[GGA-PBEsol] Cd4HgSe2Te3 (space group Cm, monoclinic): calculated gap between filled and empty levels = 0.000 eV
[DD-r2SCANH] Ag2ZnSiTe4 (space group I-4, tetragonal), point defect I_Te, 1 in every 20 substituted: calculated gap between filled and empty levels = 0.958 eV, net spin moment of the cell = 1 μB, largest spin moment on one atom = 0.211 μB
[LDA] Sn2Ge9Si (space group P3m1, trigonal), point defect Ga_Ge (site 7 of 9), 1 in every 36 substituted: calculated gap between filled and empty levels = 0.000 eV
[HSE] InGa5N2As4 (space group Pm), Sb substituting for As (site 3 of 4), 1 in 8: calculated gap between filled and empty levels = 0.000 eV
[GGA-PBEsol] Ag2HgGeSSe3 (space group Cm, monoclinic): calculated gap between filled and empty levels = 0.028 eV
[HSE] bixbyite In2O3 (space group Ia-3), Cr substituting for In (site 1 of 2), 1 in 16: calculated gap between filled and empty levels = 2.348 eV, net spin moment of the cell = 3 μB, largest spin moment on one atom = 2.909 μB
[vdW-DF2] CaMgSn (space group P4/nmm, tetragonal), point defect Bi_Sn, 1 in every 8 substituted: calculated gap between filled and empty levels = 0.000 eV
[PBEsol+D3(BJ)] Mg3Cd3S4Te2 (space group P3m1), neutral Cd vacancy (next to 1 S and 3 Te), 48-atom cell: calculated gap between filled and empty levels = 0.000 eV
[WC] Cu2HgSiS4 (space group Pmn21), C substituting for S (site 3 of 3), 12.5% C: calculated gap between filled and empty levels = 0.223 eV
[HSE] BaB2VO6 (space group R-3, rhombohedral), point defect Si_B, 1 in every 8 substituted: calculated gap between filled and empty levels = 1.512 eV, net spin moment of the cell = 5 μB, largest spin moment on one atom = 1.850 μB
[r²SCAN] Ca8AuBi5 (space group I-4, tetragonal), neutral point defect Ca_Bi (site 2 of 2), 28-atom simulation cell: calculated gap between filled and empty levels = 0.088 eV
[rVV10] Hf4S5Se3 (space group P3m1, trigonal), point defect Sc_Hf (site 2 of 4), 1 in every 12 substituted: calculated gap between filled and empty levels = 0.000 eV
[GGA-PBEsol] Cu2HfTe3 (space group P-1), Ag substituting for Cu (next to 1 Cu, 2 Hf and 4 Te), 1 in 8: calculated gap between filled and empty levels = 0.000 eV
[HSE] Sc2CoSnO6 (space group R3, rhombohedral), point defect N_O (site 1 of 2), 1 in every 24 substituted: calculated gap between filled and empty levels = 2.670 eV, net spin moment of the cell = 13 μB, largest spin moment on one atom = 3.011 μB
[r²SCAN] In4GaB2As7 (space group Imm2), neutral In vacancy (site 1 of 2), 28-atom cell: calculated gap between filled and empty levels = 0.000 eV
[r²SCAN] scheelite-type LuVO4 (space group I41/a, tetragonal), point defect Er_V, 1 in every 8 substituted: calculated gap between filled and empty levels = 0.185 eV
[TASK] Hg3STe2 (space group Cm, monoclinic), neutral point defect Te_Hg (next to 2 S and 2 Te), 36-atom simulation cell: calculated gap between filled and empty levels = 0.097 eV
[HSE03] ZnIn2Se4, sheet: calculated gap between filled and empty levels = 0.191 eV
[HSE] MgPbSn4Se6 (space group P2/m, monoclinic), neutral point defect O_i, 24-atom simulation cell: calculated gap between filled and empty levels = 0.075 eV
[DSH] monoclinic Sr2SiO4, point defect Ga_Si, 1 in every 4 substituted: calculated gap between filled and empty levels = 4.597 eV, net spin moment of the cell = 1 μB, largest spin moment on one atom = 0.674 μB
[GFN1-xTB (tight binding)] diamond-cubic Ge (space group Fd-3m, cubic), point defect Li_Ge, 1 in every 32 substituted: calculated gap between filled and empty levels = 0.000 eV
[WC] Sn2Ge5Se3Te4 (space group P1, triclinic): calculated gap between filled and empty levels = 0.046 eV
[GGA-PBEsol] Ge5Si3 (space group Pm, monoclinic): calculated gap between filled and empty levels = 0.152 eV
[GGA-PBEsol] Si6C5Ge (space group C222, orthorhombic), neutral point defect C_i, 72-atom simulation cell (remark: doubtful: the cell isn't fully relaxed): calculated gap between filled and empty levels = 0.000 eV
[HSE] Ca2VO3 (space group Immm, orthorhombic), neutral point defect Vac_V, 36-atom simulation cell: calculated gap between filled and empty levels = 0.050 eV, net spin moment of the cell = 1 μB, largest spin moment on one atom = 2.403 μB
[HSE] Cu2O (space group Pn-3m, cubic), point defect Ge_Cu, doped with 12.5% germanium: calculated gap between filled and empty levels = 0.000 eV
[GGA-PBEsol] Cu3Ga3Se2Te4 (space group C2), Ni substituting for Cu (site 3 of 3), 16.7% Ni (remark: doubtful: the moment doesn't fit the electron count, so bands are partly filled on this k-mesh): calculated gap between filled and empty levels = 0.000 eV
[HSE] In6P2As3Sb (space group Pmm2), neutral In vacancy (site 4 of 4), 24-atom cell: calculated gap between filled and empty levels = 0.000 eV
[HISS] LiInI4O12, Ge substituting for I (site 2 of 2) in a sheet, 1 in 8: calculated gap between filled and empty levels = 2.492 eV, net spin moment of the cell = 1 μB, largest spin moment on one atom = 0.441 μB
[HSE] Sn2Ge2SeTe3 (space group R3m, rhombohedral), neutral point defect Se_Sn (3-fold site), 32-atom simulation cell: calculated gap between filled and empty levels = 0.000 eV
[HSE] Si3Ge2Sn (space group Pm), neutral Ge vacancy (next to 1 Si and 3 Sn), 24-atom cell: calculated gap between filled and empty levels = 0.000 eV
[r2SCAN+rVV10] L12 Pd3Sn, point defect Cr_Sn, 1 in every 8 substituted (remark: doubtful: the moment doesn't fit the electron count, so bands are partly filled on this k-mesh): calculated gap between filled and empty levels = 0.000 eV